{"formula": "Ir (110) contact to single-layer MoSe₂", "xc": "r2SCAN+rVV10", "change of vacuum level on adding the sheet [eV]": -0.441}
{"formula": "monolayer phosphorene on Pb(110)", "xc": "r2SCAN+rVV10", "change of vacuum level on adding the sheet [eV]": 0.599}
{"formula": "Pb (111) contact to single-layer WSe₂", "xc": "r2SCAN+rVV10", "change of vacuum level on adding the sheet [eV]": 0.232}
{"formula": "monolayer MoSSe (Se side down) on Rh(110)", "xc": "r2SCAN+rVV10", "change of vacuum level on adding the sheet [eV]": 0.642}
{"formula": "monolayer GaTe on Al(110)", "xc": "r2SCAN+rVV10", "change of vacuum level on adding the sheet [eV]": 0.036}
{"formula": "Rh (110) contact to single-layer SnO", "xc": "r2SCAN+rVV10", "change of vacuum level on adding the sheet [eV]": -0.045}
{"formula": "Ag (110) contact to single-layer MoS₂", "xc": "r2SCAN+rVV10", "change of vacuum level on adding the sheet [eV]": 0.353}
{"formula": "Ga (010) contact to single-layer ZrNCl", "xc": "r2SCAN+rVV10", "change of vacuum level on adding the sheet [eV]": 0.226}